Compound, Space group, Functional, Debye characteristic temperature from elastic data [K]
rhombohedral CdZn3S2Se2, "R3m, rhombohedral", HSE06, 273.8
orthorhombic CaLaPt4, "Immm, orthorhombic", PBEsol, 171.5
tetragonal Ca2MgNBi, "P4/mmm, tetragonal", PBEsol, 378.4
orthorhombic K2PdF3Br, "Amm2, orthorhombic", PBEsol, 199.7
tetragonal CdZr2Al, "P4/mmm, tetragonal", LDA, 321.1
monoclinic Mg2CdSnTe4, "P2/m, monoclinic", SevenNet-0 (machine-learned potential), 199.2
orthorhombic Hf3TiCN3, "Pmmm, orthorhombic", HSE06, 592.0
tetragonal YIrP2, "I-4m2, tetragonal", HSE06, 376.9